Calculated properties

crystal & space group & system & method & remark & impurity–vacancy binding energy (positive if attractive) [eV] \\
\hline
cubic rhodium aluminide & Pm$\bar{3}$m, no. 221 & Cu diffusion by exchange with a vacancy, substitutional on the Al site, paired with V_Al & PBEsol on r2SCAN geometries & not checked against measurements & -0.14 \\
hexagonal tantalum(III) nitride & P$\bar{6}$m2, no. 187 & Rh diffusion by exchange with a vacancy, substitutional on the Ta site, paired with V_Ta & optB86b-vdW on r2SCAN geometries & not checked against measurements & 0.86 \\
tetragonal moly disilicide & I4/mmm, no. 139 & Pd diffusion by exchange with a vacancy, substitutional on the Mo site, paired with V_Mo & RPBE on r2SCAN geometries & not checked against measurements; may not be converged with the cell's size & 0.25 \\
TiSi2 & Cmcm & Al migration by the vacancy mechanism, on Si's site, paired with a vacancy of Si, axes a < c < b & RPBE on r2SCAN geometries & not checked against measurements & -0.06 \\